(001)-oriented Ga$_3$Ni$_7$ surface (#12); r²SCAN; work function 4.44 eV
(311)-oriented OsPtSc$_2$ surface (#225); r²SCAN; work function 3.48 eV
(101)-oriented HgSSc$_3$ surface (#62); r2SCAN+rVV10; work function 3.28 eV
(101)-oriented BiIn$_4$Te$_3$ surface (#139); r2SCAN+rVV10; work function 4.40 eV
(100)-oriented AuBe5-type Ni$_5$Zr surface; r²SCAN; work function 4.70 eV
(101)-oriented Pd$_4$Si$_2$Y surface (#62); r²SCAN; work function 4.19 eV
Rh5Pt2 (I4/mmm), (103) surface; r²SCAN; work function 4.91 eV
Sr2FeIrO6 (P-1), (10-1) surface; r²SCAN; work function 4.88 eV
(001)-oriented Au$_2$PdTi surface (#59); r²SCAN; work function 4.73 eV
ScZr4N (C2/c), (310) surface; r²SCAN; work function 3.48 eV
(010)-oriented Au$_2$Ge surface (#65); r²SCAN; work function 4.83 eV
(0001)-oriented InMg$_3$ surface (#194); r2SCAN+rVV10; work function 3.70 eV